Calculated properties

r²SCAN gives La₃MgBi₅ [P6₃/mcm] a volume of 30.8 Å^3/atom.
r²SCAN+U predicts that Cs₅Co₂F₁₂ [P2/m] has a volume of 20.2 Å^3/atom.
r²SCAN predicts that SrLa₂O₄ [R3̄m] has a volume of 16.9 Å^3/atom.
r²SCAN gives Bi₂SnS₅ [Pbam] a volume of 23.8 Å^3/atom.
r²SCAN gives Hf₄Mo₃Al₅ [P6̄m2] a volume of 17.4 Å^3/atom.
r²SCAN gives RbCr5Te4Se4 [C2/m] a volume of 25.3 Å^3/atom.
r²SCAN gives KPt₄BAs₂ [P4/mmm] a volume of 18.8 Å^3/atom.
r²SCAN predicts that Ba2TiReO6 [P63mc] has a volume of 13.8 Å^3/atom.
r²SCAN gives BaRh₆Sb₄ [I4mm] a volume of 20.5 Å^3/atom.
r²SCAN gives NpSc₂Hf₂Pt₅ [Cmcm] a volume of 19.4 Å^3/atom.
r²SCAN+rVV10 predicts that K₂TiS₃ [Cmcm] has a volume of 25.9 Å^3/atom.
r²SCAN gives Ti2Cd4O [P-3m1] a volume of 16.9 Å^3/atom.
PBE gives Li4BO2I3 [C2] a volume of 25.4 Å^3/atom.
r²SCAN+rVV10 gives MgCdS₂ [P3m1] a volume of 23.8 Å^3/atom.
r²SCAN+U gives Mn2OCl2 [I-4m2] a volume of 20.9 Å^3/atom.
r²SCAN+D3 predicts that BiCdSe₂Cl [Pnma] has a volume of 25.9 Å^3/atom.